HSE run on YPtAl (Pnma), r2SCAN structure, axes b < a < c finished: ρλ along the a axis at constant λ = 17.6 ×10⁻¹⁶ Ω m², b-axis ρ₀λ figure of merit in the constant-mean-free-path approximation = 17.2 ×10⁻¹⁶ Ω m², product of bulk resistivity and electron mean free path for current along c, with constant mean free path = 26.4 ×10⁻¹⁶ Ω m², ρλ product (constant mean free path, from the direction-averaged conductivity) = 19.6 ×10⁻¹⁶ Ω m²
rev-vdW-DF2 run on CH₂C(CH)CH₂ adsorbate on the Al/Ir-terminated IrAl(110) facet finished: q_Bader(ads) = -0.96 e, adsorption-induced work function change at a coverage of one adsorbate per 1.02 nm² = -0.60 eV, highest harmonic vibrational frequency of the adsorbate = 3088 cm-1
LAK ΔSCF on r2SCAN geometries run on W(110)/a-Al₂O₃/W(110) (+6.2 O/nm²), O atom (bonded to 3 Al at 1.76 to 1.84 Å; 5.3 Å into the amorphous Al2O3 from the electrode's outer plane) in a stack (remark: atoms' shifts narrowly missed their lab check; one small model of the interface; the stack has a lower, rebuilt form; the oxide's binding energies are probably too high) finished: BE(O 1s) from the Fermi level after calibration against a single measured line = 532.42 eV
DD-RSH-CAM run on alpha-Si3N4 (P31c), vanadium (V, which isn't a vacancy) on Si's site, on the 6c site with 4 N neighbours at a mean 1.74 Å finished: distance between V and its nearest neighbor N in the +1 charge state = 1.77 Å, V dopant offset from the lattice site at q = +1 = 0.04 Å, distance between V and its nearest neighbor N in the 0 charge state = 1.81 Å, V dopant offset from the lattice site at q = 0 = 0.12 Å, distance between V and its nearest neighbor N in the -1 charge state = 1.89 Å, V dopant offset from the lattice site at q = -1 = 0.17 Å
rev-vdW-DF2 on r2SCAN+rVV10 geometries run on low-density amorphous form of SiO₂, one CH4 molecule, at one cell's lowest site, centred 3.2 Å from the nearest atom of the undisturbed glass, closest contact H to O 2.68 Å (remark: not checked against measurements; the glass is a bond-switching model) finished: solution energy (relative to the free gas, negative if bound) = -0.27 eV
DD-RSH-CAM run on ScAl₇N₈ (Cm), antimony substituting for scandium (Sb_Sc), an ordered alloy (remark: a further charge may be stable) finished: maximum stable charge state, q_max = 2 e, minimum stable charge q_min = -2 e
r2SCAN + spin-orbit coupling run on Rb4Au7Sn2 (R-3m), r2SCAN structure finished: ⟨v_F⟩ = 5.30 ×10⁵ m/s
rev-vdW-DF2//r2SCAN+rVV10 run on 2×1-reconstructed clean Si(001), reaction SiH2Cl2(g) → SiHCl2* + H* (dissociative adsorption; SiHCl2 goes to the Sn atom and H to the Si atom) at the two atoms of one dimer (bare Si and bare Sn), 2.36 nm² cell (remark: r2SCAN+rVV10 missed its lab check on barriers; the saddle covers only part of the step) finished: activation barrier relative to the adsorbed state = 0.33 eV, transition state energy with respect to the isolated reactants = -0.19 eV